Computed values

When an Oᵢ center in monoclinic hafnium oxide (ground-state configuration in each charge state) is calculated with DD-r²SCAN (remark: the supercell may bias an open shell's anisotropy; not checked against measurements), the lowest principal value of the elastic dipole (positive if it expands the crystal) (charge +1, Fermi level at the valence band top) is 0.9 eV, the middle principal value of the elastic dipole (positive if it expands the crystal) (charge +1, Fermi level at the valence band top) is 11.6 eV and the highest principal value of the elastic dipole (positive if it expands the crystal) (charge +1, Fermi level at the valence band top) is 14.1 eV.
We ran r2SCAN meta-GGA on Sc on Co's site in B20 CoSi in P213 (remark: not checked against measurements) and found that its lowest principal value of the elastic dipole (positive if it expands the crystal) is 19.5 eV, its middle principal value of the elastic dipole (positive if it expands the crystal) is 19.5 eV and its highest principal value of the elastic dipole (positive if it expands the crystal) is 24.9 eV.
We ran HSE06 hybrid DFT on N(O)–Al(Ti) in anatase titanium dioxide in I4₁/amd (ground-state configuration in each charge state) (remark: the pair may not be bound; not checked against measurements) and found that its lowest principal value of the elastic dipole (positive if it expands the crystal) (charge -2, Fermi level at the valence band top) is -3.6 eV, its middle principal value of the elastic dipole (positive if it expands the crystal) (charge -2, Fermi level at the valence band top) is 2.0 eV and its highest principal value of the elastic dipole (positive if it expands the crystal) (charge -2, Fermi level at the valence band top) is 5.5 eV.
When a Mg(Zr) center in monoclinic zirconia (ground-state configuration in each charge state) is calculated with DD-r²SCAN (remark: not checked against measurements), the lowest principal value of the elastic dipole (positive if it expands the crystal) (charge 0) is -6.9 eV, the middle principal value of the elastic dipole (positive if it expands the crystal) (charge 0) is -1.0 eV and the highest principal value of the elastic dipole (positive if it expands the crystal) (charge 0) is 5.2 eV.
When an Oᵢ center in α-gallium nitride (ground-state configuration in each charge state) is calculated with HSE06 hybrid DFT (remark: not checked against measurements), the lowest principal value of the elastic dipole (positive if it expands the crystal) (charge -2, Fermi level at the valence band top) is 11.1 eV, the middle principal value of the elastic dipole (positive if it expands the crystal) (charge -2, Fermi level at the valence band top) is 11.1 eV and the highest principal value of the elastic dipole (positive if it expands the crystal) (charge -2, Fermi level at the valence band top) is 17.5 eV.
We ran r2SCAN meta-GGA on V(O)–Al(Hf) in ordered Hf₀.₅Zr₀.₅O₂ in Pc (alloy with ordered site occupancies, energetically preferred defect structure taken separately for each charge) (remark: not checked against measurements) and found that its lowest principal value of the elastic dipole (positive if it expands the crystal) (charge +1, Fermi level at the valence band top) is -7.0 eV, its middle principal value of the elastic dipole (positive if it expands the crystal) (charge +1, Fermi level at the valence band top) is 0.0 eV and its highest principal value of the elastic dipole (positive if it expands the crystal) (charge +1, Fermi level at the valence band top) is 6.0 eV.
We ran r2SCAN meta-GGA on V(Ni)–Zn(Ni) in MnP-type nickel monosilicide (lowest-energy state along the hop path) (remark: a rival form or path lies close; not checked against measurements) and found that its lowest principal value of the elastic dipole (positive if it expands the crystal) is -0.8 eV, its middle principal value of the elastic dipole (positive if it expands the crystal) is 1.0 eV and its highest principal value of the elastic dipole (positive if it expands the crystal) is 3.2 eV.
When a Si(Al) center in alpha-alumina in R3̄c (ground-state configuration in each charge state) is calculated with DD-r²SCAN (remark: not checked against measurements), the lowest principal value of the elastic dipole (positive if it expands the crystal) (charge +1, Fermi level at the valence band top) is -7.6 eV, the middle principal value of the elastic dipole (positive if it expands the crystal) (charge +1, Fermi level at the valence band top) is -7.6 eV and the highest principal value of the elastic dipole (positive if it expands the crystal) (charge +1, Fermi level at the valence band top) is 1.3 eV.
We ran r2SCAN meta-GGA on Sn on Si's site next to interstitial C in diamond cubic Si in Fd-3m (in its lowest form at each charge) and found that its lowest principal value of the elastic dipole (positive if it expands the crystal) (charge +1, Fermi level at the valence band top) is 1.2 eV, its middle principal value of the elastic dipole (positive if it expands the crystal) (charge +1, Fermi level at the valence band top) is 13.5 eV and its highest principal value of the elastic dipole (positive if it expands the crystal) (charge +1, Fermi level at the valence band top) is 22.6 eV.
When a Znᵢ center in cubic boron nitride (lowest-energy state along the hop path) is calculated with r2SCAN meta-GGA (remark: a rival form or path lies close; not checked against measurements), the lowest principal value of the elastic dipole (positive if it expands the crystal) (charge +2, Fermi level at the valence band top) is 30.9 eV, the middle principal value of the elastic dipole (positive if it expands the crystal) (charge +2, Fermi level at the valence band top) is 42.2 eV and the highest principal value of the elastic dipole (positive if it expands the crystal) (charge +2, Fermi level at the valence band top) is 43.9 eV.
We ran HSE06 hybrid DFT on Hᵢ–V(Ga) in zinc-blende gallium phosphide (ground-state configuration in each charge state) (remark: not checked against measurements) and found that its lowest principal value of the elastic dipole (positive if it expands the crystal) (charge -1, Fermi level at the valence band top) is -5.3 eV, its middle principal value of the elastic dipole (positive if it expands the crystal) (charge -1, Fermi level at the valence band top) is -1.8 eV and its highest principal value of the elastic dipole (positive if it expands the crystal) (charge -1, Fermi level at the valence band top) is -0.2 eV.
When a F(C) center in zinc-blende silicon carbide (ground-state configuration in each charge state) is calculated with r2SCAN meta-GGA (remark: not checked against measurements), the lowest principal value of the elastic dipole (positive if it expands the crystal) (charge +2, Fermi level at the valence band top) is 7.5 eV, the middle principal value of the elastic dipole (positive if it expands the crystal) (charge +2, Fermi level at the valence band top) is 7.8 eV and the highest principal value of the elastic dipole (positive if it expands the crystal) (charge +2, Fermi level at the valence band top) is 7.8 eV.
When a Nb(Mg) center in B1 magnesium oxide (ground-state configuration in each charge state) is calculated with DD-r²SCAN (remark: the supercell may bias an open shell's anisotropy; not checked against measurements), the lowest principal value of the elastic dipole (positive if it expands the crystal) (charge +2, Fermi level at the valence band top) is 7.8 eV, the middle principal value of the elastic dipole (positive if it expands the crystal) (charge +2, Fermi level at the valence band top) is 9.9 eV and the highest principal value of the elastic dipole (positive if it expands the crystal) (charge +2, Fermi level at the valence band top) is 9.9 eV.
When Ti on Ga's site next to a vacancy of Ga in beta-Ga2O3 in C2/m (in the lowest form on its migration path) is calculated with HSE06 hybrid DFT (remark: not checked against measurements), the lowest principal value of the elastic dipole (positive if it expands the crystal) (charge -2, Fermi level at the valence band top) is -8.1 eV, the middle principal value of the elastic dipole (positive if it expands the crystal) (charge -2, Fermi level at the valence band top) is 6.5 eV and the highest principal value of the elastic dipole (positive if it expands the crystal) (charge -2, Fermi level at the valence band top) is 9.3 eV.
When a Zn(Mo) center in tetragonal molybdenum disilicide is calculated with r2SCAN meta-GGA (remark: not checked against measurements), the lowest principal value of the elastic dipole (positive if it expands the crystal) is -0.8 eV, the middle principal value of the elastic dipole (positive if it expands the crystal) is 6.7 eV and the highest principal value of the elastic dipole (positive if it expands the crystal) is 6.7 eV.
When Co on Al's site in wurtzite AlN in P63mc (in its lowest form at each charge) is calculated with DD-r²SCAN (remark: not checked against measurements), the lowest principal value of the elastic dipole (positive if it expands the crystal) (charge -1, Fermi level at the valence band top) is -0.2 eV, the middle principal value of the elastic dipole (positive if it expands the crystal) (charge -1, Fermi level at the valence band top) is 9.8 eV and the highest principal value of the elastic dipole (positive if it expands the crystal) (charge -1, Fermi level at the valence band top) is 9.8 eV.